Simulation summary

We ran RPBE on TiSn$_2$SiO$_8$ (space group #71) (remark: doubtful: it includes the strain energy of another functional's geometry) and found that its mixing energy relative to SnSiO$_4$ and SnTiO$_4$ in the Cmmm structure is 14.50 meV atom⁻¹.